Calculated properties

formula  case  method  remark  result
OH/Si(111) (1 ML, atop)  Cl atom (in Cl2MoO2; bonded to Mo; one of 2 alike) of reacted MoO2Cl2 (split into Cl2MoO (on O) and O (on Si)), θ = 0.87 nm⁻²  PBEsol ΔSCF on r2SCAN+rVV10 geometries  not checked against measurements; an idealized termination; other products may be lower  Cl 2p3/2 core-electron binding energy shift (ΔCEBE) relative to Cl bound to Mo in an isolated MoO₂Cl₂ molecule -4.20 eV
bare RuAl(110)  Cl atom (bonded to Al and 2 Ru of the surface) of reacted TaCl5 (split into Cl4Ta (on Al and Ru) and Cl (on Al and Ru)), coverage 1.00 per nm²  RPBE ΔSCF on r2SCAN+rVV10 geometries  not checked against measurements; other products may be lower  ΔEB(Cl 2p3/2) + Φ(adsorbate-free surface), relative to the average over 5 Cl bonded to Ta in gaseous TaCl₅ -2.35 eV